Simulation summary

Crystal	Theory	Remark	Result
Ti-doped HfO2 glass (20 cation % Ti)	r²SCAN	a learned potential made the glass	static dielectric constant 21.8
Te-Ge-Si glass (29 at.% Ge and 14 at.% Si, balance Te)	r²SCAN	a learned potential made the glass	static dielectric constant 19.9
amorphous Hf62Al27Zr11 oxide	r²SCAN	a learned potential made the glass	static dielectric constant 18.4
Sb-Te-Se glass (29 at.% Te and 23 at.% Se, balance Sb)	r²SCAN with HSE06's shift	a learned potential made the glass; this method failed a lab check: Tauc gap, between like materials	calculated Tauc gap 0.765 eV
La-Sc-O glass (cation ratio La:Sc = 50:50)	r²SCAN+rVV10	a learned potential made the glass	density 5.336 g/cm³; Young's modulus 104 GPa; mean coordination of the cations 6.20; mean bond length 2.302 Å; formation energy -3.75 eV/atom
La-doped Al2O3 glass (11 cation % La)	r²SCAN+rVV10	a learned potential made the glass	density 3.681 g/cm³; Young's modulus 142 GPa; mean coordination of the cations 4.84; mean bond length 1.925 Å; formation energy -3.29 eV/atom
zirconium scandium tantalum yttrium oxide glass (Zr0.43Sc0.29Ta0.18Y0.1O1.895)	r²SCAN+rVV10	a learned potential made the glass	density 5.580 g/cm³; Young's modulus 116 GPa; mean coordination of the cations 6.19; mean bond length 2.114 Å; formation energy -3.59 eV/atom
Sb-Se-Ge-Te glass (34 at.% Se, 13 at.% Ge and 11 at.% Te, balance Sb)	r²SCAN with HSE06's shift	a learned potential made the glass	refractive index at 1550 nm 4.510
Si0.822C0.178:H glass (27 at.% H, 1.908 g/cc)	r²SCAN with HSE06's shift	a learned potential made the glass; this method failed a lab check: refractive index	refractive index at 633 nm 3.498
Co-Y glass (19 at.% Y, balance Co)	r²SCAN	a learned potential made the glass	density 7.458 g/cm³; mean coordination 12.1; mean bond length 2.708 Å; formation energy 0.0144 eV/atom
SiBZrON glass (23.2 at.% Si, 9.4 at.% B, 6.7 at.% Zr, 34 at.% O and 26.7 at.% N)	r²SCAN	a learned potential made the glass	static dielectric constant 8.17
amorphous Si73Al21P6 oxide	r²SCAN	a learned potential made the glass	static dielectric constant 4.35
Hf-Si-Zr-O glass (cation ratio Hf:Si:Zr = 62:27:11)	r²SCAN+rVV10	a learned potential made the glass	density 6.952 g/cm³; Young's modulus 113 GPa; mean coordination of the cations 5.60; mean bond length 2.011 Å; formation energy -3.47 eV/atom
Hf-Si-O glass (cation ratio Hf:Si = 50:50)	r²SCAN	a learned potential made the glass	static dielectric constant 9.63
titanium niobium tungsten oxide glass (Ti0.64Nb0.3W0.06O2.21)	r²SCAN	a learned potential made the glass	static dielectric constant 27.0
ZTO glass (Sn:Zn = 63:37)	r²SCAN	a learned potential made the glass	static dielectric constant 14.5
Se-As-Ge glass (23 at.% As and 5 at.% Ge, balance Se)	r²SCAN with HSE06's shift	a learned potential made the glass	refractive index at 1550 nm 2.698
silicon aluminum oxide glass (Si0.94Al0.06O1.97)	a learned potential	-	density 2.193 g/cm³; number density 65.88 atoms/nm³; mean coordination of the cations 3.995
hafnium titanium tantalum oxide glass (Hf0.52Ti0.37Ta0.11O2.055)	r²SCAN with HSE06's shift	a learned potential made the glass	calculated Tauc gap 4.24 eV; refractive index at 633 nm 2.206
silicon boron aluminum oxide glass (Si0.45B0.32Al0.23O1.725)	r²SCAN with HSE06's shift	a learned potential made the glass	calculated Tauc gap 7.13 eV; refractive index at 633 nm 1.499
Se-Ge-As glass (34 at.% Ge and 28 at.% As, balance Se)	r²SCAN	a learned potential made the glass	static dielectric constant 15.7
titanium lead oxide glass (Ti0.61Pb0.39O1.61)	r²SCAN with HSE06's shift	a learned potential made the glass	calculated Tauc gap 3.67 eV; refractive index at 633 nm 2.356
Si2B3 glass (2.282 g/cc)	r²SCAN+rVV10	a learned potential made the glass	Young's modulus 169 GPa; mean coordination 5.02; mean bond length 1.990 Å; formation energy 0.301 eV/atom; pressure -3.8 GPa
Hf-doped TiO2 glass (22 cation % Hf)	r²SCAN with HSE06's shift	a learned potential made the glass	calculated Tauc gap 4.09 eV; refractive index at 633 nm 2.374